monoclinic hafnia, substitutional tantalum on the hafnium site, charge -1, spin 1, about C1 symmetry, nucleus: Hf with 7 O at 2.06 to 2.25 Å, 3.39 Å from the atom with the most spin | HSE06 (remark: hardly checked against measurements for such a metal; the isotropic part lacks core polarization) | isotropic hyperfine coupling constant of ¹⁷⁷Hf: 6.57 MHz | ¹⁷⁷Hf dipolar HFC A_dip (A∥ = A_iso + 2A_dip): -0.18 MHz